Computed values

ZrO2 in the tetragonal P42/nmc structure with Ca replacing 3.12% of the cations, charge-balanced by vacancies on 1.56% of the O sites, on a (001) polar-phase template at 0% epitaxial strain, in its own energetically favored orientation, one Zr31CaO63 quasirandom configuration by r2SCAN (remark: the same calculation in r2SCAN+rVV10 missed its lab check) -> ΔE vs. polar Pca21 film 24.3 meV per formula unit
polar o-HfO2 with 3.12% of the cations replaced by Ba and 1.56% of the O sites left vacant as compensation, on a (001) polar-phase template at +2% epitaxial strain, in its own energetically favored orientation, one Hf31BaO63 quasirandom configuration by HSE06 on r²SCAN+rVV10 geometries (remark: not checked against measurements) -> ΔE vs. polar Pca21 film -11.7 meV per formula unit
tetragonal (P42/nmc) Hf0.5Zr0.5O2 with Gd on 6.25% of the cation sites and compensating vacancies on 1.56% of the O sites, clamped to the polar phase's (001) plane at -2% biaxial strain, in its own lowest orientation, one quasi-random Hf15Zr15Gd2O63 cell by PBEsol (remark: the same calculation in r2SCAN+rVV10 missed its lab check) -> ΔE vs. polar Pca21 film 6.2 meV per formula unit
ZrO2 in the tetragonal P42/nmc structure with Ba replacing 3.12% of the cations, charge-balanced by vacancies on 1.56% of the O sites, on a (001) polar-phase template at -2% epitaxial strain, in its own energetically favored orientation, one Zr31BaO63 quasirandom configuration by LDA (remark: the same calculation in r2SCAN+rVV10 missed its lab check) -> ΔE vs. polar Pca21 film 9.2 meV per formula unit
germanium-doped ZrO2 in the polar Pca2_1 phase, Ge on 6.25% of cation sites, on a (001) polar-phase template at -2% epitaxial strain, in its own energetically favored orientation, one Zr30Ge2O64 quasirandom configuration by HSE06 on r²SCAN+rVV10 geometries (remark: not checked against measurements) -> ΔE vs. polar Pca21 film -8.4 meV per formula unit
antipolar orthorhombic Pbca Hf0.5Zr0.5O2, on a (111) polar-phase template at -2% epitaxial strain, in its own energetically favored orientation, one Hf16Zr16O64 quasirandom configuration by PBEsol (remark: not checked against measurements) -> ΔE vs. polar Pca21 film -19.7 meV per formula unit
polar o-ZrO2 with 6.25% of the cations replaced by Y and 1.56% of the O sites left vacant as compensation, on a (001) polar-phase template at +3% epitaxial strain, in its own energetically favored orientation, one Zr30Y2O63 quasirandom configuration by HSE06 on r²SCAN+rVV10 geometries (remark: not checked against measurements) -> ΔE vs. polar Pca21 film -24.5 meV per formula unit
tetragonal (P42/nmc) Hf0.5Zr0.5O2 with Ti on 6.25% of the cation sites, clamped to the polar phase's (111) plane at -3% biaxial strain, in its own lowest orientation, one quasi-random Hf15Zr15Ti2O64 cell by PBEsol (remark: the same calculation in r2SCAN+rVV10 missed its lab check; the tetragonal cell is distorted, and is tetragonal only on average) -> ΔE vs. polar Pca21 film -36.4 meV per formula unit
antipolar o-HfO2 (Pbca) with 6.25% Al cation substitution compensated by 1.56% vacancies on the O sublattice, on a (001) polar-phase template at -1% epitaxial strain, in its own energetically favored orientation, one Hf30Al2O63 quasirandom configuration by HSE06 on r²SCAN+rVV10 geometries (remark: not checked against measurements) -> ΔE vs. polar Pca21 film -2.0 meV per formula unit
Ge-doped antipolar orthorhombic Pbca Hf0.5Zr0.5O2 with 6.25% of the cation sites occupied by Ge, on a (001) polar-phase template at +1% epitaxial strain, in its own energetically favored orientation, one Hf15Zr15Ge2O64 quasirandom configuration by r²SCAN+rVV10 (remark: not checked against measurements) -> ΔE vs. polar Pca21 film 22.3 meV per formula unit
polar o-ZrO2 with 6.25% of the cations replaced by Al and 1.56% of the O sites left vacant as compensation, on a (001) polar-phase template at -2% epitaxial strain, in its own energetically favored orientation, one Zr30Al2O63 quasirandom configuration by r²SCAN+rVV10 (remark: not checked against measurements) -> ΔE vs. polar Pca21 film -18.0 meV per formula unit
antipolar orthorhombic (Pbca) HfO2 with Ti on 6.25% of the cation sites, clamped to the polar phase's (001) plane at -2% biaxial strain, in its own lowest orientation, one quasi-random Hf30Ti2O64 cell by PBEsol (remark: not checked against measurements) -> ΔE vs. polar Pca21 film -41.4 meV per formula unit
antipolar orthorhombic Pbca HfO2, epitaxial constraint: polar phase (111), biaxial strain +1%, orientation chosen by lowest energy for this phase by LDA (remark: not checked against measurements) -> ΔE vs. polar Pca21 film -14.3 meV per formula unit
P21/c phase of ZrO2, epitaxial constraint: polar phase (111), biaxial strain 0%, orientation chosen by lowest energy for this phase by r2SCAN (remark: not checked against measurements; the monoclinic phase is strongly distorted) -> ΔE vs. polar Pca21 film 27.6 meV per formula unit
Si-doped antipolar orthorhombic Pbca HfO2 with 6.25% of the cation sites occupied by Si, on a (001) polar-phase template at 0% epitaxial strain, in its own energetically favored orientation, one Hf30Si2O64 quasirandom configuration by r2SCAN (remark: not checked against measurements) -> ΔE vs. polar Pca21 film 39.3 meV per formula unit
polar o-Hf0.5Zr0.5O2 with 3.12% of the cations replaced by Ca and 1.56% of the O sites left vacant as compensation, on a (111) polar-phase template at -3% epitaxial strain, in its own energetically favored orientation, one Zr16Hf15CaO63 quasirandom configuration by r²SCAN+rVV10 (remark: not checked against measurements) -> ΔE vs. polar Pca21 film -0.3 meV per formula unit
monoclinic Hf0.5Zr0.5O2 (P21/c) with uncompensated O vacancies on 1.56% of O sites, on a (001) polar-phase template at -2% epitaxial strain, in its own energetically favored orientation, one Hf16Zr16O63 quasirandom configuration by PBEsol (remark: not checked against measurements) -> ΔE vs. polar Pca21 film -40.4 meV per formula unit
tetragonal (P42/nmc) Hf0.5Zr0.5O2 with Mg on 3.12% of the cation sites and compensating vacancies on 1.56% of the O sites, clamped to the polar phase's (111) plane at +3% biaxial strain, in its own lowest orientation, one quasi-random Zr16Hf15MgO63 cell by HSE06 on r²SCAN+rVV10 geometries (remark: the same calculation in r2SCAN+rVV10 missed its lab check; the tetragonal cell is distorted, and is tetragonal only on average) -> ΔE vs. polar Pca21 film -3.1 meV per formula unit
Hf0.5Zr0.5O2 in the tetragonal P42/nmc structure with Y replacing 6.25% of the cations, charge-balanced by vacancies on 1.56% of the O sites, on a (111) polar-phase template at -1% epitaxial strain, in its own energetically favored orientation, one Hf15Zr15Y2O63 quasirandom configuration by r²SCAN+rVV10 (remark: this method missed its lab check) -> ΔE vs. polar Pca21 film 15.1 meV per formula unit
vacancy-compensated Sc-doped Hf0.5Zr0.5O2 (monoclinic, P21/c) with 6.25% Sc on cation sites and 1.56% vacancies on O sites, on a (001) polar-phase template at 0% epitaxial strain, in its own energetically favored orientation, one Hf15Zr15Sc2O63 quasirandom configuration by PBEsol (remark: not checked against measurements) -> ΔE vs. polar Pca21 film -48.5 meV per formula unit
antipolar o-ZrO2 (Pbca) with 6.25% Gd cation substitution compensated by 1.56% vacancies on the O sublattice, on a (111) polar-phase template at -2% epitaxial strain, in its own energetically favored orientation, one Zr30Gd2O63 quasirandom configuration by r2SCAN (remark: not checked against measurements; the polar phase is strongly distorted) -> ΔE vs. polar Pca21 film -1.0 meV per formula unit
polar o-Hf0.5Zr0.5O2 with 6.25% of the cations replaced by La and 1.56% of the O sites left vacant as compensation, on a (001) polar-phase template at -1% epitaxial strain, in its own energetically favored orientation, one Hf15Zr15La2O63 quasirandom configuration by r2SCAN (remark: not checked against measurements) -> ΔE vs. polar Pca21 film 0.0 meV per formula unit
cerium-doped ZrO2 in the polar Pca2_1 phase, Ce on 6.25% of cation sites, on a (001) polar-phase template at -1% epitaxial strain, in its own energetically favored orientation, one Zr30Ce2O64 quasirandom configuration by PBEsol (remark: not checked against measurements) -> ΔE vs. polar Pca21 film 0.0 meV per formula unit
Mg:HfO2 in the non-polar Pbcn phase, with Mg on 3.12% of cation sites and compensating V_O on 1.56% of O sites, on a (001) polar-phase template at 0% epitaxial strain, in its own energetically favored orientation, one Hf31MgO63 quasirandom configuration by PBEsol (remark: not checked against measurements) -> ΔE vs. polar Pca21 film 86.3 meV per formula unit